When the reaction O-[C6H11]* + HfCl4 → O-HfCl3* + [C6H11]Cl at a full inhibitor layer of 3-hexyne (bound by hexyne + H* → C6H11*; 2.5 per nm²) on amorphous HfO2 with 6.7 OH per nm² (1.19 nm² cell, gas at 10 Pa) is calculated with transition-state theory on ωB97M-V//r2SCAN+rVV10 (remark: not checked against measurements; from a constrained structure, not a true saddle; one patch of a glass that a learned potential made; with estimated vibrations), the log10 of the rate constant from the adsorbed state in s⁻¹ at 250 °C is -10.5.